[r²SCAN] BaSrCaIn2Sb4 (Cm), (1,1) superlattice: mean distance from Ba to its 7 nearest neighbours = 3.618 Å, mean distance from Sr to its 7 nearest neighbours = 3.559 Å